Calculated properties

Task: estimate the r2SCAN+rVV10 result for the ligand transfer F* + HI → I* + HF, which hands I to a top Hf atom (originally bonded to 5 F and 1 O) on amorphous HfO₂ with 6.7 F/nm² (lateral cell area of 1.19 nm²) (remark: one patch of a glass that a learned potential made; the saddle covers only part of the step; the surface is metastable, as it has a lower form).
Answer: q_Bader(F, reacting atom) at the TS -0.75 e, q_Bader(H, reacting atom) at the TS 0.28 e and q_Bader(I, reacting atom) at the TS -0.21 e

Task: estimate the transition-state theory on ωB97M-V//r2SCAN+rVV10 result for the reaction O-H* + MoO2Cl2 → O-MoO2Cl* + HCl at a full inhibitor layer of (diethylamino)trimethylsilane (bound by SiMe3(NEt2) + H* → SiC3H9* + C4H11N; 2.8 per nm²) on amorphous SiO₂ film surface with an areal OH density of 4.1/nm² (10 Pa gas pressure, 1.45 nm² cell) (remark: not checked against measurements; one patch of a glass that a learned potential made; the slab has a lower form; with estimated vibrations).
Answer: Arrhenius activation energy at 400 °C, relative to the adsorbed state 1.07 eV, log10(k/s⁻¹) from the adsorbed state at 400 °C 3.4, log kb (base 10, backward reaction, s⁻¹) at 400 °C 7.3 and log10 of the reaction probability per surface collision at 400 °C -10.2

Task: estimate the ωB97M-V/SMD//B3LYP-D4 result for the intermediate in the aqueous cleavage of the Si-N bond of Si(OSi(OH)3)(OH)2-NHSiH3 (a cluster model of nitride with silica on it) by H3PO4 (3 further explicit waters, etchant at 1 mol/L, associative path; at this point: adduct).
Answer: Wiberg bond index of the Si–N bond to the leaving group 0.40, IAO net charge q(Si) of the central atom 1.86 e and IAO charge on the leaving N -0.94 e

Task: estimate the LAK on r2SCAN geometries result for an O atom (neighbours Zn at 1.87 Å (which has 4 O), Zn at 1.90 Å (3 O), In at 2.04 Å (6 O); 3.32 Å from the defect) at an O vacancy (charge +1; the missing O was bonded to 2 In and 2 Zn; nearest metals Zn at 1.9 Å, In at 2.1 Å, In at 2.4 Å, Ga at 3.0 Å and Zn at 3.4 Å) in non-crystalline InGaZnO₄ (remark: not checked against measurements; a learned potential made the glass; it may ionize in a larger cell; this form is never the stable one in HSE06).
Answer: ¹⁷O isotropic hyperfine coupling constant -53.2 MHz, ¹⁷O hyperfine tensor eigenvalue closest to zero -45.3 MHz, ¹⁷O hyperfine principal value (intermediate in magnitude) -45.5 MHz and ¹⁷O hyperfine tensor eigenvalue of greatest magnitude -68.7 MHz

Task: estimate the HSE06-D3//r2SCAN+rVV10 result for CF₂ adsorbed on H-terminated Si(110), with one H on each top Si atom (coverage 0.80 per nm², reacted: CHF2 (with H from the surface, on Si)) (remark: not checked against measurements; other products may be lower).
Answer: E_ads for reactive adsorption from the gas phase (negative if exothermic) -2.66 eV

Q: What does r2SCAN on r2SCAN+rVV10 geometries give for a C atom (in CH3Ga; bonded to 3 H and Ga) of reacted GaMe3 (split into CH3Ga (on Ru), CH3 (on Ru) and CH3 (on Al and Ru)) on clean RuAl(110) surface (adsorbed at an areal density of 1.00/nm²) (remark: other products may be lower)?
A: The Q_Bader of C (ground state) is -0.38 e, the Q_Bader of C (final state, incl. core-hole charge) is -1.20 e and the ΔN_Bader of the adsorbate (core-hole state minus ground state, overestimates charge transfer) is 0.81.

Task: estimate the r2SCAN+rVV10 result for lanthanum-doped Al₀.₇₅Sc₀.₂₅N, hexagonal BN-like polymorph with planarity enforced, 8.33% cation-site doping (fully relaxed, single Al₃₂Sc₁₂La₄N₄₈ SQS) (remark: not checked against measurements).
Answer: total energy difference with respect to the wurtzite phase 180.4 meV per formula unit

Q: What does DFT (PBEsol) give for the polar o-phase of Hf₀.₅Zr₀.₅O₂ (space group Pca2_1) doped with W at 12.5% of cation sites and charge-balanced by vacancies on 6.25% of cation sites (σ = 0, Zr₁₄Hf₁₂W₄O₆₄ SQS (one configuration), homogeneous P reversal through P4_2/nmc) (remark: not checked against measurements; the polar phase is strongly distorted; the tetragonal structure is distorted)?
A: The ΔEsw (switching barrier) is 62.1 meV per formula unit, the energy difference between the reversed and initial states at fixed dopant positions is 22.0 meV per formula unit and the Ps along c (ΔP/2) is 38.4 μC/cm².

Q: What does optB88-vdW//r2SCAN+rVV10 give for the reaction HexSH → SH* + C6H13* (HexSH = hexanethiol) on bare copper(111) (lateral cell area: 0.88 nm²) (remark: not checked against measurements)?
A: The ΔE_rxn (separated reactants → adsorbed products) is -1.03 eV.

Q: What does RPBE//rev-vdW-DF2 give for *H₂O → *OH + *H over Mo(111)?
A: The reaction barrier measured from the adsorbed reactant is 0.56 eV and the transition-state energy referenced to the vapor-phase reactant is 0.15 eV.

Q: What does a mean-field microkinetic model on rev-vdW-DF2 (worse than guessing on published processes) give for thermal ALD of Rh on Rh(111) using (EtCp)Rh(CO)2 followed by O₃ (doses: 10 Pa for 2 s then 100 Pa for 10 s, with 5 s purges) (remark: this model missed its lab check; the model has no sink for the precursor's carbon, so any that stays limits growth; by-products leave only because the model's crowding weakens their binding; self-limited growth)?
A: The net growth per cycle (GPC) of Rh at 200 °C is 3.7 atoms/nm², the net growth per cycle (GPC) of Rh at 300 °C is 4.5 atoms/nm² and the net growth per cycle (GPC) of Rh at 400 °C is 9.0 atoms/nm².

Q: What does DFT (r2SCAN) give for an O atom (bonded to 2 In and 2 Zn at 1.97 to 2.22 Å) in amorphous In-Ga-Zn oxide (In:Ga:Zn = 5:1:3) (defect-free, quenched sample 1) (remark: such values missed their lab check; a learned potential made the glass)?
A: The electric quadrupole coupling constant C_Q of the O-17 nucleus is -2.34 MHz and the asymmetry parameter of the nuclear quadrupole interaction is 0.74.

Q: What does B2GP-PLYP-D3(BJ)//ωB97X-D3(BJ) give for the gas-phase dissociative ionization e⁻ + MoCl2(PMe3)2 → MoCl(PMe3)2⁺ + Cl + 2 e⁻ (remark: not checked against measurements; a ground state's spin is unsure)?
A: The thermodynamic threshold energy at 0 K is 9.76 eV.

Task: estimate the ωB97M-V//ωB97X-D3(BJ) result for gaseous LaO(OH) (name: hydroxooxolanthanum).
Answer: energy of the relaxed cation relative to the cation at the neutral geometry -0.38 eV and energy change on structural relaxation of the anion after vertical electron attachment 0.04 eV

Task: estimate the LAK on r2SCAN geometries result for an O atom (bonded to 1 In and 2 Zn; 3.36 Å from the defect) at an O vacancy holding one H (charge +1; as H on metal; the missing O was bonded to 3 In; nearest metals In at 2.1 Å, In at 2.2 Å, In at 2.9 Å, In at 3.5 Å and Zn at 3.6 Å) in amorphous indium zinc oxide with an atomic In:Zn ratio of 1:5 (remark: such values missed their lab check; a learned potential made the glass).
Answer: electric quadrupole coupling constant C_Q of the O-17 nucleus 3.01 MHz

Task: estimate the RPBE result for H impurity at the (213̄1) twin boundary of hcp Ru (one solute per 0.93 nm² of boundary area) (remark: only its sign in r2SCAN was checked against measurements).
Answer: Rice-Wang embrittlement energy per solute atom, signed negative for embrittlers and positive for cohesion enhancers, solute not redistributed after cleavage -0.51 eV

Task: estimate the r2SCAN+rVV10 result for one Ta atom on free-standing pristine monolayer GaS (remark: this method missed its lab check; a lower state that displaces an atom of the sheet isn't counted).
Answer: maximum binding energy over all sites, relative to the free atom (positive = bound) 4.07 eV and most favorable site energy measured from bulk tantalum 4.23 eV

Q: What does DFT (r2SCAN) give for an O atom (bonded to 4 Zn; 3.17 Å from the defect) at interstitial H (charge -1; as a hydroxyl; nearest metals In at 2.3 Å, Zn at 2.4 Å, Zn at 2.6 Å, In at 2.7 Å and Zn at 2.7 Å) in amorphous In-Zn oxide (In:Zn = 1:3) (remark: such values missed their lab check; a learned potential made the glass; it may ionize in a larger cell; metals trap two of the electrons, and in HSE06 such forms are almost never as stable as charge +1)?
A: The electric quadrupole coupling constant C_Q of the O-17 nucleus is -1.46 MHz and the asymmetry parameter of the nuclear quadrupole interaction is 0.42.

Q: What does PBEsol on r2SCAN geometries give for the model's 37 Si atoms bonded to four O in the amorphous SiO2 in a stack of amorphous SiO2 between W(110) electrodes with 1.8 more O per nm² (remark: atoms' shifts narrowly missed their lab check; one small model of the interface; the stack has a lower, rebuilt form; the shift's zero is unsure by a few tenths of an eV; the frozen core made Si's shifts 12% too large in test molecules)?
A: The average Si 2p binding energy shift without final-state screening, with zero at the mean line in amorphous SiO₂ at a distance of 3 to 5.5 Å from the metal is 0.02 eV, the minimum initial-state contribution to the Si 2p binding-energy shift, measured from the mean line 3 to 5.5 Å into the amorphous SiO₂ from the metal is -0.22 eV and the highest Si 2p binding energy shift in the initial-state approximation, relative to the average binding energy in amorphous SiO₂ at 3–5.5 Å from the metal is 0.29 eV.

Task: estimate the LDA on r2SCAN+rVV10 geometries result for w-Zn₀.₆₆₇Mg₀.₃₃₃O with a 180° domain wall on (101̄0) (zigzag IDB*, single disorder realization, 216 sites) (remark: not checked against measurements).
Answer: domain wall formation energy per unit area 176 mJ/m² and mean DW migration barrier, planar wall, per step 232 mJ/m²

Q: What does DFT (r2SCAN) give for vacancy-trapped boron in cubic Ir (Fm3̄m) (B adjacent to 5 Ir) (remark: rough, from a coarse k-mesh)?
A: The defect relaxation volume is 0.6 Å^3.

Task: estimate the r2SCAN on r2SCAN+rVV10 geometries result for a C atom (bonded to H and 2 C; one of 3 alike) of intact adsorbed RuCp2 on bare AlN(10-10) (coverage 1.08 per nm²) (remark: partly dissociated, with a bond stretched by over 18%).
Answer: Q_Bader of C (ground state) -0.15 e, Q_Bader of C (final state, incl. core-hole charge) -1.22 e, ΔN_Bader of the adsorbate (core-hole state minus ground state, overestimates charge transfer) 0.23 and difference between the highest and lowest initial-state C 1s shifts of like atoms 0.09 eV

Task: estimate the ωB97M-V//ωB97X-D3(BJ) result for the dissociation of gaseous FeF(CO)₄ into FeF(CO)₃ and CO (remark: not checked against measurements; a ground state's spin is unsure).
Answer: bond cleavage energy at 0 K 0.56 eV

Q: What does DFT (r2SCAN) give for Ti dopant on the Si sublattice at the C core of the 90° Shockley partial on the basal plane in hexagonal SiC (P6₃mc) (4H polytype, Burgers vector 1/3⟨1-100⟩, line along ⟨11-20⟩, glide plane (0001), core structure: glide set, with the double-period reconstruction, one defect per 12.3 Å of line)?
A: The Ti nearest-neighbour distance at the dislocation core (q = 0) is 1.96 Å, the Löwdin atomic charge of Ti at the dislocation core (defect charge state 0) is 1.19 e, the separation between the most favourable binding site and the centre of the dislocation core in charge state 0 is 0.7 Å and the ΔV/V (Voronoi) of its most favorable site in the clean core (q = 0) is 5.9 %.